Mg-Y-Cu compound MgYCu (P-62m) by HSEsol -> computed bandgap energy 0.00 eV
hafnium tantalum vanadium carbide (Hf2Ta3VC6) (C2/m), (100) slab, 4.7 Å film by PET-OMat-S (machine-learned potential) -> γ_surf 3.16 J m-2
cesium manganese chloride (Cs2MnCl6) (Fm-3m), (110) slab, 14.3 Å film by SevenNet-0 (machine-learned potential) -> γ_surf 0.10 J m-2
magnesium copper oxide (Mg7CuO8) (P4/mmm) by HSE06 -> density of electronic states g(E) within roughly 0.4 eV on either side of the Fermi level 0.083 states/eV per atom
(110) ordered Hf0.2Ti0.8C surface (C2/m), 8.8 Å film by r2SCAN -> computed bandgap energy 0.00 eV
Ag3MnP2O8 (P-1), neutral Ag vacancy (5-fold site), 42-atom cell by PBEsol+DMFT -> largest lasting magnetic moment of any d shell in the paramagnetic regime 3.925 Bohr magnetons, max. d-shell μ_inst 3.997 Bohr magnetons
BaCaN4 (C2), neutral Ca vacancy, 24-atom cell, from the pure elements by HSE06 (remark: doubtful: it includes the strain energy of another functional's geometry) -> formation energy 2.35 eV
chromium palladium telluride (CrPd14Te) (P4/mmm), neutral vacant Pd site (site 3 of 5), 32-atom cell by HISS (remark: doubtful) -> total magnetic moment per cell 2.967 Bohr magnetons
RhSbSe (P2_13), substitutional Ge impurity at the Sb site, 1 in 16 by MS0 -> computed maximum gap around the Fermi energy 0.842 eV, computed gap between the highest occupied and lowest unoccupied levels 0.000 eV
Hf3ZrO8 (I-42m), Sc substituting for Zr, 1 in 5 by r2SCAN -> substitution energy 2.95 eV
Ni-Cu compound NiCu (R-3m), (10-11) slab, 8.5 Å film by PBEsol -> net magnetic moment μ 0.22 μ_B/atom
In-Sn compound In5Sn (R32), neutral vacant Sn site, 24-atom cell by PBEsol (remark: doubtful) -> density of electronic states g(E) within roughly 0.4 eV on either side of the Fermi level 0.538 states/eV per atom
MgZnC2N4 (P2/m) by RPA@r²SCAN -> energy relative to the composition-weighted average of MgCN2 and ZnCN2 in their R-3m forms -0.769 meV/atom
Ga6As5Sb (P3m1), neutral vacant Ga site (site 2 of 6), 36-atom cell by PBEsol -> average outward displacement of the defect's nearest neighbors -0.271 angstrom, greatest distance moved by any host atom 0.342 angstrom
Fe-Co compound Fe7Co2 (P-3m1) by MEAM (force field) -> lowest zone-center optical phonon frequency (negative if imaginary) 116.4 cm^-1
ordered Ga0.75Al0.25P0.5Sb0.5 (Amm2) by HSE06 -> computed maximum gap around the Fermi energy 0.918 eV, computed gap between the highest occupied and lowest unoccupied levels 0.918 eV
Lu-Pd-Au compound LuPd2Au2 (C2/m) by HSE06 -> computed bandgap energy 0.00 eV
gallium aluminum germanide (GaAlGe), (110) thin film, about 11 Å thick (on the ordered crystal's own axes) by r2SCAN -> work function 4.40 eV
PbSi5Ge6 (P3m1) by r2SCAN -> a 3.976 angstrom, c 19.97 angstrom
Zr2VSe6, sheet by HISS -> largest atomic spin magnetic moment 1.201 Bohr magnetons
(11-20) Ti3VC2P2 surface (P3m1), 6.2 Å film by r2SCAN -> average nearest-neighbor distance ⟨dNN⟩ 2.113 angstrom, geometric slab thickness excluding atomic radii 5.288 angstrom, shortest interatomic distance d_min 1.943 angstrom
orthorhombic LaGaO3, substitutional C impurity at the O site (site 1 of 2), 1 in 24 by r²SCAN+rVV10 -> total magnetic moment per cell 2 Bohr magnetons, largest atomic spin magnetic moment 1.078 Bohr magnetons
As2Se3 (C2/m) by rev-vdW-DF2 -> computed bandgap energy 0.40 eV; vs lab value: As2Se3 (amorphous): optical gap = 1.75 eV (approximate)
Sc-Mn-Pt compound ScMnPt2 (I4/mmm), (100) slab, 6.1 Å film by PBEsol -> γ_surf 1.83 J m-2
MnPt3O8, sheet by r²SCAN+rVV10 -> CBM depth below vacuum 5.83 eV
barium magnesium bismuth hydride (BaMgBiH) (P3m1), (11-20) slab, 12.0 Å film by HISS -> CBM depth below vacuum 2.67 eV
strontium gold phosphide (SrAuP) (P-6m2) by r²SCAN+rVV10 (remark: doubtful: it includes the strain energy of another functional's geometry) -> formation energy per atom -1.03 eV atom⁻¹
Cu-Zn-In compound Cu14ZnIn (P4/mmm), neutral vacant Cu site (site 1 of 5), 32-atom cell by HSE06 -> density of electronic states g(E) within roughly 0.4 eV on either side of the Fermi level 0.237 states/eV per atom
Ti-Mn-Pd-Cd compound Ti2Mn3PdCd2 (Fmmm) by PET-OMat-S (machine-learned potential) -> formation energy per atom 0.00 eV atom⁻¹
scandium hafnium nitride (ScHf4N4) (I4/m) by r2SCAN -> density of electronic states g(E) within roughly 0.2 eV on either side of the Fermi level 0.324 states/eV per atom
gold copper gallium telluride (AuCu2GaTe4) (I-42m), substitutional Cd impurity at the Ga site, 1 in 4 by HSE06 -> density of electronic states g(E) within roughly 0.4 eV on either side of the Fermi level 0.480 states/eV per atom
(101) CsIF surface (I4/mmm), 8.5 Å film by r2SCAN -> γ_surf 0.14 J m-2